compound & space group & system & method & V/N [A^3/atom] \\
\hline
triclinic BaCu2GeS3Se & P1, #1 & (100) in-plane biaxial strain of +2% & r2SCAN+D3(BJ) & 23.0 \\
monoclinic Cu2HgSnS2Se2 & C2, #5 & - & HISS & 22.8 \\
monoclinic WV2S2Se4 & Cm, #8 & - & r2SCAN+D3(BJ) & 19.3 \\
trigonal WMo3SSe7 & P3m1, #156 & external pressure of 1.5 GPa & r2SCAN+D3(BJ) & 19.5 \\
tetragonal HfRhPtAl & I-4m2, #119 & - & PET-OMat-S (machine-learned potential) & 16.0 \\
orthorhombic ordered Ga0.2Al0.8N & Imm2, #44 & uniaxially strained by +0.5% along [100] & GGA-PBEsol & 10.7 \\
orthorhombic Ni5Al3 & Cmmm, #65 & (010) in-plane biaxial strain of +3% & GGA-PBEsol & 11.6 \\
Sr3Sc2O5Te & P4/mmm & - & N12 & 16.9 \\